CsBrF$_{6}$ (space group R-3m) by HSE06 (remark: doubtful) => hole effective mass (harmonic mean over directions) 6.485 m0
Lu$_{2}$CCl$_{2}$ (space group P-3m1), constrained to the Sc$_{2}$CCl$_{2}$ lattice by PBEsol+U+SOC (remark: doubtful: the result may have an error that comes from the set-up or the analysis) => hole effective mass (harmonic mean over directions) 1.173 m0
Ba$_{2}$TlNbO$_{6}$ (space group R-3), ε_[0001] = +1.6%, uniaxial by r2SCAN (remark: doubtful) => hole effective mass (harmonic mean over directions) 0.730 m0
LiCdSeH (space group R-3m) by PBEsol => hole effective mass (harmonic mean over directions) 0.559 m0
InAl$_{3}$As$_{2}$P$_{2}$ (space group P3m1), -1.5% axial strain along [11-20] at fixed cross-section by r2SCAN => hole effective mass (harmonic mean over directions) 0.359 m0, elastic strain energy 2.310 meV atom⁻¹, tension-positive uniaxial stress -2.156 GPa
CH$_{7}$F$_{5}$N$_{6}$O$_{2}$S (space group P-1), 3 GPa by r²SCAN+D3(BJ) (remark: doubtful) => hole effective mass (harmonic mean over directions) 8.563 m0
SrCaPd$_{2}$O$_{6}$ (space group Amm2), ε_[010] = -1.6%, uniaxial by PBEsol => hole effective mass (harmonic mean over directions) 2.139 m0, elastic strain energy 2.595 meV atom⁻¹, tension-positive uniaxial stress -4.380 GPa
Pb$_{3}$Ge$_{5}$Se$_{2}$Te$_{6}$ (space group Cm), ε_[100] = -1%, uniaxial by PBEsol (remark: doubtful: the gap is so narrow that the bands may be inverted) => hole effective mass (harmonic mean over directions) 0.093 m0